Simulation summary

With r2SCAN+SOC, we obtain for the (110) surface of Pt5Au (No. 123) (9.9 Å slab) (remark: doubtful: it includes the strain energy of another functional's geometry) a surface energy γ of 1.89 J m-2. Calculations on the (110) surface of In2PSb (I-42d) (6.6 Å film) with r2SCAN+D3(BJ) yield an ionization energy of 5.01 eV. With HSEsol, we obtain for W substituting for Mo in MoRu5 (P-6m2) (16.7% W) a mean density of states in a window of roughly ±0.4 eV centred on E_F of 0.698 states/eV per atom. Calculations on the (110) surface of YZrCo2 (No. 123) (9.0 Å slab) with r2SCAN-L yield an E_vac − E_F of 3.55 eV.